DFT (r2SCAN) run on NaLiCuPS4 [I-4], +1.6% biaxial strain parallel to (001) (remark: without LO-TO splitting) finished: highest optical phonon frequency at Γ = 521 cm⁻¹
WC run on AuGeBi [P3m1] (remark: without LO-TO splitting) finished: highest optical phonon frequency at Γ = 166 cm⁻¹